Calculated properties

- Hf₂ZrC₃ (Immm, no. 71), (001) slab, 4.9 Å slab: DFT (LDA) mean nearest-neighbour distance 2.245 Å, height difference between the highest and lowest nuclei in the film 3.170 Å, shortest interatomic contact 2.219 Å
- Ti2HfCN2 (Immm), (010) surface, 8.8 Å film: DFT (r2SCAN) mean nearest-neighbour distance 2.111 Å, height difference between the highest and lowest nuclei in the film 6.680 Å, shortest interatomic contact 2.016 Å
- vanadium dioxide(R), (100) slab, 9.1 Å slab: DFT (PBEsol) mean nearest-neighbour distance 1.827 Å, height difference between the highest and lowest nuclei in the film 8.760 Å, shortest interatomic contact 1.746 Å
- CoCuGe₂ (Pmn2₁, no. 31), (100) slab, 7.0 Å slab: DFT (PBEsol) mean nearest-neighbour distance 2.320 Å, height difference between the highest and lowest nuclei in the film 5.261 Å, shortest interatomic contact 2.277 Å
- TaMo (Cmmm), (100) surface, 11.2 Å film: DFT (PBEsol) mean nearest-neighbour distance 2.680 Å, height difference between the highest and lowest nuclei in the film 9.480 Å, shortest interatomic contact 2.610 Å
- Sc₂CSe (R3m, no. 160), (112̄0) slab, 7.6 Å slab: DFT (PBE) mean nearest-neighbour distance 2.206 Å, height difference between the highest and lowest nuclei in the film 6.605 Å, shortest interatomic contact 1.987 Å
- alpha-cesium chloride, (110) slab, 8.6 Å slab: DFT (PBEsol) mean nearest-neighbour distance 3.490 Å, height difference between the highest and lowest nuclei in the film 5.675 Å, shortest interatomic contact 3.489 Å
- wurtzite AlN (P63mc), (10-10) surface, 13.5 Å film: DFT (r2SCAN) mean nearest-neighbour distance 1.845 Å, height difference between the highest and lowest nuclei in the film 11.55 Å, shortest interatomic contact 1.761 Å
- cubic mercury telluride (F4̄3m, no. 216), (110) slab, 7.0 Å slab: DFT (PBEsol) mean nearest-neighbour distance 2.772 Å, height difference between the highest and lowest nuclei in the film 4.969 Å, shortest interatomic contact 2.762 Å
- Sn2GeS2Se4 (Cm), sheet, 2 layers: PBE+D3(BJ) mean nearest-neighbour distance 2.584 Å, geometric thickness (center to center of the outermost atoms) 9.102 Å, mean interlayer distance 5.896 Å
- RuNiGe₂ (P2₁, no. 4), (001) slab, 4.7 Å slab: DFT (PBEsol) mean nearest-neighbour distance 2.416 Å, height difference between the highest and lowest nuclei in the film 3.069 Å, shortest interatomic contact 2.375 Å
- RuCuAl₄ (I422, no. 97), (100) slab, 5.9 Å slab: DFT (r2SCAN) mean nearest-neighbour distance 2.491 Å, height difference between the highest and lowest nuclei in the film 4.671 Å, shortest interatomic contact 2.467 Å
- Ce₂NAs (R3̄m, no. 166), (112̄0) slab, 5.6 Å slab: DFT (PBEsol) mean nearest-neighbour distance 2.508 Å, height difference between the highest and lowest nuclei in the film 4.360 Å, shortest interatomic contact 2.338 Å
- SnPbSi₃CGe₄ (Cm, no. 8), (010) slab, 3.9 Å slab: DFT (PBE) mean nearest-neighbour distance 2.242 Å, height difference between the highest and lowest nuclei in the film 3.629 Å, shortest interatomic contact 1.780 Å
- TiTaSi₂ (Immm, no. 71), (010) slab, 6.8 Å slab: DFT (PBE) mean nearest-neighbour distance 2.586 Å, height difference between the highest and lowest nuclei in the film 4.432 Å, shortest interatomic contact 2.554 Å
- CdSnS₂ (R3m, no. 160), freestanding sheet, 2-layer slab: PBE+D3(BJ) mean nearest-neighbour distance 2.551 Å, geometric thickness (center to center of the outermost atoms) 12.44 Å, mean interlayer distance 7.599 Å
- vacancy-ordered double perovskite cesium tellurium chloride (Fm3̄m, no. 225), (111) slab, 6.0 Å slab: DFT (r2SCAN) mean nearest-neighbour distance 2.791 Å, height difference between the highest and lowest nuclei in the film 2.920 Å, shortest interatomic contact 2.561 Å
- ordered Hf₀.₅Ti₁.₅N (Amm2, no. 38), (010) slab, 7.0 Å slab: DFT (PBEsol) mean nearest-neighbour distance 2.052 Å, height difference between the highest and lowest nuclei in the film 5.986 Å, shortest interatomic contact 1.984 Å
- PbSnSSe (R3m), (11-20) surface, 4.3 Å film: DFT (PBE) mean nearest-neighbour distance 2.694 Å, height difference between the highest and lowest nuclei in the film 2.097 Å, shortest interatomic contact 2.626 Å
- LuTe (lutetium monotelluride) (P6₃/mmc, no. 194), (112̄0) slab, 10.0 Å slab: DFT (PBEsol) mean nearest-neighbour distance 2.914 Å, height difference between the highest and lowest nuclei in the film 8.369 Å, shortest interatomic contact 2.847 Å
- Ta₂Se (P4/nmm, no. 129), (100) slab, 6.7 Å slab: DFT (PBEsol) mean nearest-neighbour distance 2.622 Å, height difference between the highest and lowest nuclei in the film 5.344 Å, shortest interatomic contact 2.581 Å
- Si2CGe (Cm), (010) surface, 5.2 Å film: DFT (PBEsol) mean nearest-neighbour distance 2.011 Å, height difference between the highest and lowest nuclei in the film 4.687 Å, shortest interatomic contact 1.806 Å
- CaMgTe2 (P3m1), (11-20) surface, 7.1 Å film: DFT (PBEsol) mean nearest-neighbour distance 2.808 Å, height difference between the highest and lowest nuclei in the film 5.252 Å, shortest interatomic contact 2.711 Å
- ReRh, (110) surface slab, ~10 Å slab cut parallel to {100} of the cubic parent structure, with Co occupying the outermost Rh sites: DFT (PBE) mean nearest-neighbour distance 2.558 Å, geometric thickness (center to center of the outermost atoms) 7.393 Å, distance from a substituted site to the nearest host atom in the film 2.505 Å